Calculated properties

The band of the antisymmetric Si-N stretch of N bonded to Hf and two Si (one mode per cell) at the reacting site before the step N-HfCl(NH2)2* + NH3 → N-Hf(NH2)3* + HCl (earlier: HfCl4 binds at N-H and loses Cl as HCl, then NH3 replaces the grafted group's Cl with NH2, releasing HCl (twice)) on (0001) face of beta-Si₃N₄ carrying 6.0 NH₂ sites and 6.0 NH sites per nm² (1.5 nm² per periodic cell) was studied in rev-vdW-DF2, where its mean bond distance of the stretching bonds equals 1.699 Å.
The band of the symmetric Si-C stretch of CH3 bonded to Si (mixed with the symmetric Si-O stretch of O bonded to two Si; one mode per cell) at the reacting site before the step O-SiMe3* + Sn(NMe2)4 → O-Sn(NMe2)3* + SiMe3(NMe2) (earlier: SiMe3(NMe2) binds at O-H and loses NMe2 as HNMe2) on hydroxylated α-cristobalite SiO₂(101) (single silanols, 4.9 OH/nm²) (1.6 nm² per periodic cell) was studied in rev-vdW-DF2, where its mean bond distance of the stretching bonds equals 1.871 Å.